{"compound": "migration of interstitial B along the Σ3 (112) symmetric tilt grain boundary about [1-10] in CsCl-structured RuAl", "method": "RPBE", "remark": "not checked against measurements", "segregation energy from the same defect in bulk RuAl (negative if bound) [eV]": -1.28}